First-principles data

DFT-PBE gives ordered Ga$_{0.25}$Al$_{0.75}$N in Pmm2 a lowest optical phonon at the zone centre (negative if imaginary) of 178.8 cm⁻¹.